Simulation summary

## cubic PtAl2 (platinum dialuminide) (Fm-3m), Br trapped at a vacancy of Al
r2SCAN+rVV10 on rescaled r2SCAN geometries results
remark: not checked against measurements; the lowest interstitial has a host atom off its site, which may take a high barrier to reach; in the undisturbed crystal it would dissolve less, bind to vacancies much more strongly and perhaps move faster
log₁₀(N_vac/N_host) for a trapped Br fraction of 0.5 at T = 100 °C: -13.0
log₁₀(N_vac/N_host) for a trapped Br fraction of 0.5 at T = 400 °C: -6.9
log₁₀(N_vac/N_host) for a trapped Br fraction of 0.5 at T = 800 °C: -4.2

## hexagonal VSi2 (vanadium disilicide) (P6_222), Br trapped at a vacancy of V
r2SCAN+rVV10 on rescaled r2SCAN geometries results
remark: not checked against measurements; the lowest interstitial has a host atom off its site, which may take a high barrier to reach; in the undisturbed crystal it would dissolve less, bind to vacancies much more strongly and perhaps move faster
log₁₀(N_vac/N_host) for a trapped Br fraction of 0.5 at T = 100 °C: -55.2
log₁₀(N_vac/N_host) for a trapped Br fraction of 0.5 at T = 400 °C: -30.8
log₁₀(N_vac/N_host) for a trapped Br fraction of 0.5 at T = 800 °C: -19.5

## cubic WN (tungsten mononitride) (Pm-3m), Br trapped at a vacancy of W
r2SCAN meta-GGA results
remark: not checked against measurements; the lowest interstitial has a host atom off its site, which may take a high barrier to reach; in the undisturbed crystal it would dissolve less, bind to vacancies much more strongly and perhaps move faster; the small cell strains the interstitial, raising its energy
log₁₀(N_vac/N_host) for a trapped Br fraction of 0.5 at T = 100 °C: -62.9
log₁₀(N_vac/N_host) for a trapped Br fraction of 0.5 at T = 400 °C: -34.9
log₁₀(N_vac/N_host) for a trapped Br fraction of 0.5 at T = 800 °C: -21.9

## orthorhombic RhSi (rhodium silicide) (Pnma), Br trapped at a vacancy of Si
r2SCAN+rVV10 on rescaled r2SCAN geometries results
remark: not checked against measurements; the lowest interstitial has a host atom off its site, which may take a high barrier to reach; the small cell strains the interstitial, raising its energy
log₁₀(N_vac/N_host) for a trapped Br fraction of 0.5 at T = 100 °C: -73.5
log₁₀(N_vac/N_host) for a trapped Br fraction of 0.5 at T = 400 °C: -40.6
log₁₀(N_vac/N_host) for a trapped Br fraction of 0.5 at T = 800 °C: -25.4